First-principles data

Q: What does HSEsol give for a (001)-oriented film of Cr-Al compound CrAl$_{2}$ (approx. thickness 12 Å, Ga instead of the outermost Al)?
A: The net magnetic moment is 1.1 μB per atom.